Computed values

Formula & Space group & System & Method & Remark & Electron band mass [mₑ] & expt. \\
\hline
BiScO3 & R3c & - & r2SCAN+rVV10 & - & 0.68 & - \\
YTaN2O & Pmc21 & at 20 GPa & HSE06 & - & 0.36 & - \\
MgAg2C2O6 & P-3 & - & LDA & - & 0.68 & - \\
C2ZnN2 & I-42d & - & HSE06+D3 & - & 2.79 & - \\
β-oxygen (O) & - & +2% biaxial strain in the (0001) plane, other dimensions held & HSEsol & - & 2.75 & - \\
CsMg2I5 & C2 & - & PBEsol & - & 0.30 & - \\
lithium niobite (LiNbO2) & - & -3.6% uniaxial strain along [11-20] & HSE06 & - & 1.26 & - \\
C2H4N2Se2 & P21/c & on the lattice of C2H4N2S2 & r2SCAN+D3(BJ) & - & 1.09 & - \\
ordered Mg0.5Hg0.5S & P3m1 & - & PBEsol+D3(BJ) & - & 0.12 & - \\
Cd4SnO5 & I4 & - & SOGGA & - & 0.67 & - \\
MgVO3 & Cmcm & +2.4% biaxial strain in the (100) plane, other dimensions held & HSE06 & - & 2.05 & - \\
Cs2Na3Br5 & C2/m & on the lattice of Rb2Na3Br5 & SCAN & - & 0.36 & - \\
Y2NiZnO6 & R-3 & - & HSE06 & - & 1.58 & - \\
HfTiFe3Sb2 & R3m & - & r2SCAN & doubtful & 3.06 & - \\
Zn2GeTe4 & I-42m & - & PBEsol & - & 0.40 & - \\
CFN & Imm2 & at 3 GPa & r2SCAN+D3(BJ) & - & 0.80 & - \\
AgTaO3 & Pm-3m & on the lattice of KTaO3 & r2SCAN & - & 0.36 & - \\
CaS2C2O6F6 & R-3 & -1.2% biaxial strain in the (0001) plane & r2SCAN+D3(BJ) & - & 0.92 & - \\
Na5AgAs2 & R-3m & - & HSE06 & - & 0.14 & - \\
Ba2La2O5 & P21/c & +0.75% biaxial strain in the (001) plane & r2SCAN & doubtful & 1.93 & - \\
Cs2PbCl2At2 & I4/mmm & - & HSE06 & - & 0.33 & - \\
C4H20Cl6Ir2O6 & P-1 & - & rVV10 & doubtful & 3.51 & - \\
anticotunnite Li2O & - & at 16 GPa & HSE06 & - & 0.93 & - \\
C6H6In2F2O4 & P-1 & at 0.5 GPa & r2SCAN+D3(BJ)-ATM & - & 0.95 & - \\
GaAl2B2As5 & R3m & - & r2SCAN & - & 0.13 & - \\
YAl5B2N8 & P3m1 & - & r2SCAN & - & 0.56 & - \\
LiTaO3 & Pnma & at 3 GPa & GLLB-SC & - & 1.29 & - \\
Hf2N2Se & P63/mmc & - & PBEsol & - & 0.42 & - \\
CaO & P63/mmc & - & MS0 & - & 0.86 & CaO (phase not stated): electron mass = 0.68 m_e (700 to 800 K, polaron, Hall mobility) \\
LiGaMn2O6 & R3 & spins ferromagnetic & r2SCAN & - & 1.02 & - \\
Ba2Zn2PBiO & Cm & - & r2SCAN & - & 0.26 & - \\
C6F6 & P21/c & - & HSE06+D3(BJ) & - & 0.65 & - \\